Computed values

Y$_{4}$N$_{2}$S$_{2}$Se [C2/m, monoclinic]
functional: DFT-r2SCAN
calculated bandgap energy: 1.72 eV

double perovskite Ba$_{2}$ScNbO$_{6}$
functional: DFT-PBEsol
mean electronic dielectric constant ε$_{∞}$: 5.245
static refractive index n(0) averaged over directions: 2.290
n$_{e}$ − n$_{o}$: 0.000

L12 TiNi$_{3}$ [Pm-3m, cubic]
functional: PET-OMat-S (machine-learned potential)
bulk elastic modulus: 194 GPa

spinel CdIn2O4 [Fd-3m], +1% uniaxial strain along [001], other dimensions held
functional: PET-OMat-S (machine-learned potential)
lowest zone-center optical phonon frequency (negative if imaginary): 81.45 cm⁻¹

Pb$_{2}$ZnSnTe$_{4}$ [P4mm, tetragonal]
functional: DFT-r2SCAN
lowest zone-center optical phonon frequency (negative if imaginary): -106.2 cm⁻¹

NbCoNiAl [F-43m, cubic], at 3 GPa
functional: DFT-PBEsol
calculated bandgap energy: 0.00 eV

Sr$_{3}$CaAg$_{6}$In$_{2}$ [Pm, monoclinic]
functional: DFT-PBEsol
bulk elastic modulus: 50 GPa

La$_{2}$Fe$_{2}$O$_{3}$S$_{2}$ [I4/mmm, tetragonal]
functional: WC
calculated bandgap energy: 0.00 eV